Calculated properties

monoclinic Gd2 O5 Zr1 in #15; r2SCAN+U ΔSCF, scaled to measurement (remark: in a strongly distorted host); estimated energy of Ce³⁺'s lowest 4f-5d absorption: 2.95 eV
trigonal Rh3 Sn2 Tb1 in #164; PBEsol; formation energy: -0.68 eV per atom